Simulation summary

Compound  Space group  Case  Functional  Remark  Result
MgLaPd2Al(100) slab  P4/nmm, #129  slab thickness = 12.8 Å  r²SCAN  -  near-Fermi-level density of states (DOS, window half-width ≈ 0.2 eV) 0.625 states/eV per atom
SrPdZnGa2(100) slab  I-4m2, #119  slab thickness = 6.6 Å  HISS  -  near-Fermi-level density of states (DOS, window half-width ≈ 0.2 eV) 0.245 states/eV per atom
Sc5NiAg4  P4/mmm, #123  -  HSE  -  near-Fermi-level density of states (DOS, window half-width ≈ 0.2 eV) 0.586 states/eV per atom
Y3Rh2PdIn3(10-10) slab  P-62m, #189  slab thickness = 12.9 Å  r²SCAN  -  near-Fermi-level density of states (DOS, window half-width ≈ 0.2 eV) 0.704 states/eV per atom
Ag2Cu3  R-3m  (10-11) surface, 4.7 Å film  r²SCAN+D4  -  near-Fermi-level density of states (DOS, window half-width ≈ 0.2 eV) 0.266 states/eV per atom
Li2CdGe(110) slab  Fm-3m, #225  slab thickness = 6.7 Å  GGA-PBEsol  -  near-Fermi-level density of states (DOS, window half-width ≈ 0.2 eV) 0.417 states/eV per atom
Sr4CaZn(101) slab  P4/mmm, #123  slab thickness = 11.5 Å  WC  -  near-Fermi-level density of states (DOS, window half-width ≈ 0.2 eV) 1.432 states/eV per atom
YAu4Zn3(10-10) slab  R-3m, #166  slab thickness = 5.1 Å  LDA  -  near-Fermi-level density of states (DOS, window half-width ≈ 0.2 eV) 0.479 states/eV per atom
ScCoNiGe2(100) slab  I-4m2, #119  slab thickness = 7.6 Å  r²SCAN  -  near-Fermi-level density of states (DOS, window half-width ≈ 0.2 eV) 0.552 states/eV per atom; spin polarisation near the Fermi level 3.10 %; maximum local spin moment 0.333 Bohr magnetons
Ba2AuCu(110) slab  Amm2, #38  slab thickness = 9.7 Å  r²SCAN  -  near-Fermi-level density of states (DOS, window half-width ≈ 0.2 eV) 0.747 states/eV per atom
Mg4Sc3Ag(110) slab  P4/mmm, #123  slab thickness = 4.9 Å  r²SCAN  -  near-Fermi-level density of states (DOS, window half-width ≈ 0.2 eV) 1.261 states/eV per atom
Nb2MoNi(110) slab  P4/mmm, #123  slab thickness = 9.1 Å  HSE  doubtful  near-Fermi-level density of states (DOS, window half-width ≈ 0.2 eV) 0.567 states/eV per atom
Ir3Zn(100) slab  I4/mmm, #139  slab thickness = 7.6 Å  GGA-PBEsol  -  near-Fermi-level density of states (DOS, window half-width ≈ 0.2 eV) 0.969 states/eV per atom
MnFe8  I4/mmm  (100) surface, 8.4 Å film  r²SCAN  -  near-Fermi-level density of states (DOS, window half-width ≈ 0.2 eV) 0.709 states/eV per atom; spin polarisation near the Fermi level -22.80 %; maximum local spin moment 3.132 Bohr magnetons
δ-Cr(001) slab  -  slab thickness = 6.2 Å  r²SCAN  -  near-Fermi-level density of states (DOS, window half-width ≈ 0.2 eV) 1.079 states/eV per atom
VPd2Cu  P4/mmm  -  r²SCAN  -  near-Fermi-level density of states (DOS, window half-width ≈ 0.2 eV) 0.864 states/eV per atom
Sr2Ag(001) slab  C2/m, #12  slab thickness = 15.0 Å  GGA-PBEsol  -  near-Fermi-level density of states (DOS, window half-width ≈ 0.2 eV) 0.831 states/eV per atom
SrPd4Si4  -  (100)-oriented film, thickness: approx. 8 Å, indexing: ordered cell, substitution: Ni for outermost Pd  HSE12s+SOC  -  near-Fermi-level density of states (DOS, window half-width ≈ 0.2 eV) 0.176 states/eV per atom
RhPt(110) slab  I41/amd, #141  slab thickness = 9.5 Å  HSE12s  -  near-Fermi-level density of states (DOS, window half-width ≈ 0.2 eV) 0.959 states/eV per atom
LaScPd2(110) slab  P4/mmm, #123  slab thickness = 11.9 Å  GGA-PBEsol  -  near-Fermi-level density of states (DOS, window half-width ≈ 0.2 eV) 0.903 states/eV per atom
Zr2AgIn(110) slab  P4/mmm, #123  slab thickness = 6.6 Å  r²SCAN  -  near-Fermi-level density of states (DOS, window half-width ≈ 0.2 eV) 0.894 states/eV per atom
Sc6S5(110) slab  C2/m, #12  slab thickness = 15.5 Å  HSE  -  near-Fermi-level density of states (DOS, window half-width ≈ 0.2 eV) 0.440 states/eV per atom
ThAsS  P4/nmm  (101) surface, 3.6 Å film  r²SCAN  -  near-Fermi-level density of states (DOS, window half-width ≈ 0.2 eV) 0.828 states/eV per atom
La2Ni2Zn(100) slab  Immm, #71  slab thickness = 8.6 Å  HSE12s+SOC  -  near-Fermi-level density of states (DOS, window half-width ≈ 0.2 eV) 0.722 states/eV per atom
TaIr3(0001) slab  R-3m, #166  slab thickness = 4.5 Å  GGA-PBEsol  -  near-Fermi-level density of states (DOS, window half-width ≈ 0.2 eV) 1.228 states/eV per atom
MgSnP(10-11) slab  R-3m, #166  slab thickness = 7.6 Å  GGA-PBEsol  -  near-Fermi-level density of states (DOS, window half-width ≈ 0.2 eV) 0.468 states/eV per atom
ZrInSeS(11-20) slab  R3m, #160  slab thickness = 5.4 Å  SCAN+rVV10  -  near-Fermi-level density of states (DOS, window half-width ≈ 0.2 eV) 0.307 states/eV per atom
TiPt2Zn2(001) slab  C2/m, #12  slab thickness = 8.8 Å  BEEF-vdW  -  near-Fermi-level density of states (DOS, window half-width ≈ 0.2 eV) 0.533 states/eV per atom
TaSe2  P-6m2, #187  2D slab, 2 layers thick  LDA  -  near-Fermi-level density of states (DOS, window half-width ≈ 0.2 eV) 0.830 states/eV per atom
Sr4Ca3Au2  C2/m, #12  -  HISS  -  near-Fermi-level density of states (DOS, window half-width ≈ 0.2 eV) 0.742 states/eV per atom
Ta4Ir5Zn  P4/mmm, #123  -  r²SCAN+rVV10  -  near-Fermi-level density of states (DOS, window half-width ≈ 0.2 eV) 0.698 states/eV per atom
RhSb  -  (001)-oriented film, thickness ~10 Å, Ge replacing the outermost Sb atoms  LDA  doubtful  near-Fermi-level density of states (DOS, window half-width ≈ 0.2 eV) 0.511 states/eV per atom